Calculated properties

Calculations on TaSeS [P3m1] with DFT-LDA yield a volume of 19.1 Å³/atom. With r²SCAN, we obtain for Re₄Tc [R3̄m] (wavelength: 633, thickness: 10) a least plasma energy over polarisations of 5.21 eV, a ratio of the second-greatest to the greatest of the three principal plasma energies of 1, a reflectance at 633 nm of 67 %, a plasmonic quality −ε1/ε2 at 633 nm of 0.39, a lightness L* of 82 and a redness a* of 5.